First-principles data

Task: estimate the PBE+D3(BJ) result for antimony substituting for sulfur (Sb_S) (site 1 of 4) in InGa3S4 [P3m1] (1 in every 16 substituted) (remark: doubtful: the moment doesn't fit the electron count, so bands are partly filled on this k-mesh).
Answer: net spin moment of the cell 0.556 μB and largest spin moment on one atom 0.150 μB

Q: What does LDA give for a 2D sheet of Sn4Se5S3 [Cm] (1L) (remark: doubtful)?
A: The ionization energy is 6.3 eV.

Task: estimate the r2SCAN+D3(BJ) result for SnSiS2Se2 [Pm] (remark: doubtful: it includes the strain energy of another functional's geometry).
Answer: energy of formation -0.5 eV/atom

Task: estimate the PBE result for In2GaAlSe6 [R3] (remark: doubtful).
Answer: density of states within about 0.4 eV of the Fermi level 0.024 states/eV per atom